Computed values

crystal; space group; method; d_avg (Mg site to first-shell neighbours) [Å]
Sr2MnMgO2Se2; Cm; r2SCAN; 1.892